Te (space group C2/m) | WC (remark: doubtful: it relaxed to a cell whose proportions differ from the given one's by over 8%) | D(E) averaged from about 0.2 eV below to about 0.2 eV above EF 0.553 states/eV per atom | mean Fermi speed 9.323 10⁵ m/s